Calculated properties

HfRhZn (space group Cmcm) by DFT (r2SCAN) => magnetic moment per atom 0.0 Bohr magnetons per atom